Computed values

We ran HSE06 ΔSCF on r2SCAN geometries on a nearest-neighbor B_Mg–Sc_Mg pair in rock-salt MgO (charge +2, atom: Sc with 6 O at 2.05 to 2.17 Å, part of the defect) (remark: such values missed their lab check, which had only other elements) and found that its Sc 2p core-level shift with respect to Sc_Mg in the +1 charge state is 0.03 eV.